Calculated properties

formula	space group	system	method	calculated band gap [eV]
Ta2MoCu6Al3	Cmmm, orthorhombic	-	HSEsol+SOC	0.00
InGa3As2Sb2	Amm2, orthorhombic	under 4 GPa pressure	HSE06 hybrid DFT	0.42
MgZnTe2	R3m, rhombohedral	(0001) biaxial strain, ε = +0.75%	HSE06 hybrid DFT	2.21
HgN2	C2/m, monoclinic	-	HSE06 hybrid DFT	1.49